We ran PBE0@PBE on rhombohedral lutetium thallium selenide LuTlSe₂ (R-3m, no. 166) and found that its calculated minimum direct energy gap is 3.054 eV.

When HfSe2IBr (C2) is calculated with r²SCAN+D3(BJ), the density ρ is 5.980 g/cm³, the nearest-neighbor distance averaged over all atoms is 2.600 Å, the a-axis lattice constant is 6.974 Å, the unit cell dimension b is 12.56 Å, the lattice parameter c is 7.249 Å and the conventional unit-cell parameter β is 108.1 °.

We ran HSEsol on SrCo2Ge2 (Fmmm) and found that its atomic volume is 16.7 Å³ per atom.

We ran r2SCAN on orthorhombic barium calcium beryllium antimonide BaCaBeSb₂ (Cmc2₁, no. 36) (external pressure of 0.5 GPa) and found that its d_max from Be to its first coordination shell is 2.688 Å and its ΔV/V0 is -1.213 %.